Q: What does HSE06 ΔSCF on r²SCAN+rVV10 geometries give for a C atom (in C3H10N, which has no bond to the surface; bonded to 3 H and C) of reacted HNEtMe (turned into C3H10N (with H from the slab, with no bond to the surface)) on silanol-terminated SiO2 (α-cristobalite, (101) face) with 4.9 single ≡Si–OH sites per nm² (adsorbate coverage of 0.61 per nm²) (remark: not checked against measurements; other products may be lower)?
A: The core-level C 1s binding-energy shift (relative to C bonded to 3 H and C in gaseous HNEtMe) is 0.43 eV.